Computed values

the reaction HCOOH* → CHOH* + O* on Rh(211) precovered with 1.7 acac per nm², 1.78 nm² cell, acac: acetylacetonate by harmonic transition-state theory on RPBE//rev-vdW-DF2 -> log10 of the forward rate constant in s⁻¹ (200 °C) 0.5, log10 of the forward rate constant in s⁻¹ (300 °C) 2.5, log10 of the forward rate constant in s⁻¹ (400 °C) 3.8, log10 of the backward rate constant in s⁻¹ (300 °C, per site at unit coverages) 1.5
decomposition of surface-bound SiH4 to surface-bound SiH3 and H on Ir(211) with 14.6 coadsorbed F atoms per nm², surface cell area 1.09 nm² by harmonic transition-state theory on r2SCAN+rVV10//rev-vdW-DF2 (remark: the same calculation in rev-vdW-DF2 missed its lab check on clean surfaces' barriers; the layer rearranges into a lower form than its reference; it may split as it lands; the layer has a lower arrangement that the search missed; counts from the reactant's rearranged layer; the top may be too high, as its layer is in a higher form than the reactant's; the barrier may be too low, as DFT didn't follow the whole path) -> log10 of the forward rate constant in s⁻¹ (200 °C) 8.3, log10 of the forward rate constant in s⁻¹ (300 °C) 9.0, log10 of the forward rate constant in s⁻¹ (400 °C) 9.6
the reaction Ru(CH3CH(CH2)CH3)Cl3* → RuCl3* + CH3CH(CH2)CH3* on Al/Ru-terminated RuAl(110) by harmonic transition-state theory on optB88-vdW//rev-vdW-DF2 (remark: the same calculation in rev-vdW-DF2 missed its lab check on barriers) -> log10 of the forward rate constant in s⁻¹ (200 °C) 6.1, log10 of the forward rate constant in s⁻¹ (300 °C) 7.5, log10 of the forward rate constant in s⁻¹ (400 °C) 8.5, log10 of the backward rate constant in s⁻¹ (300 °C, per site at unit coverages) 11.1